loss of one H atom from adsorbed SiH3 to the surface, forming SiH2* and H*, on Si-terminated TaSi2(10-12) | r2SCAN+rVV10//rev-vdW-DF2 (remark: the same calculation in rev-vdW-DF2 missed its lab check) | activation barrier from the adsorbed reactant 0.19 eV
splitting of CCHCHCC* into co-products CHCC* and CHC* on the (111) face of molybdenum | optB88-vdW//rev-vdW-DF2 (remark: the same calculation in rev-vdW-DF2 missed its lab check; a much lower path may exist) | activation barrier from the adsorbed reactant 1.29 eV